Computed values

compound & space group & case & theory & calculated E$_{g}$ (direct) [eV] \\
\hline
As$_{4}$S$_{4}$TeSe & Imm2, orthorhombic & ε = +3% along [100], all other strain components zero & HSE06@PBE & 2.274 \\